G-type La2Si2O7: calculated and measured properties

### Density
| source | value | notes |
|---|---|---|
| HSE06 | 4.67 g/cm³ | calculated |
| r²SCAN+rVV10 | 4.76 g/cm³ | calculated |
| r2SCAN | 4.69 g/cm³ | calculated |
| experiment | 4.85 g/cm³ | monoclinic |
| experiment | 4.71 g/cm³ | type G (pseudo-orthorhombic, P21/n), powder, X-ray density |
| experiment | 4.61 g/cm³ | type G (pseudo-orthorhombic, P21/n), powder, 293 K, pycnometer |